{"formula": "PtTe₅", "case": "(100)-oriented slab, about 10 Å thick", "xc": "mTASK", "work function φ [eV]": 4.5}